4H-SiC in P63mc, B_Si-H_i pair, 4H polytype, charge -1, spin 1/2, on the hexagonal site of Si, about C3v symmetry, nucleus: C with 4 Si at 1.88 to 1.91 Å, 4.33 Å from the atom with the most spin, mean of 3 alike by PBEsol on HSE06 geometries => A_iso(¹³C) 28.8 MHz, b(¹³C) (where A∥ = a + 2b) 1.28 MHz, site spin magnetisation (Voronoi-cell integration) 0.017 electrons